Calculated properties

m-hafnium oxide, Vac_{Hf}-Vac_{O} associate, O site with 3 Hf ligands, mean bond length 2.08 Å, net spin moment 1 μB when the charge is +1 and 0 μB when it is 0; r²SCAN (remark: the host also self-traps holes; from an extrapolated curve; such barriers missed their lab check, and real ones can be far lower); classical hole capture barrier at charge 0 from the configuration coordinate diagram 0.10 eV; Marcus-theory energy barrier to hole capture, initial charge 0 0.10 eV